First-principles data

Au(111) + 0.9 F nm⁻² (terrace), etch step *AuF + *F → AuF2(g) (the Au is an adatom, and takes F from the terrace), cell area 1.16 nm²; r2SCAN+rVV10; Au-F separation at the saddle point (bond formed in the reaction) 2.41 angstrom; Au-F interatomic distance at the saddle point, shorter of two bonds the reaction breaks 2.19 angstrom; Au–F distance at the saddle point, longer of two bonds broken by the reaction 3.31 angstrom; lower bound on the barrier's imaginary frequency along the reaction coordinate at the transition state 76 cm⁻¹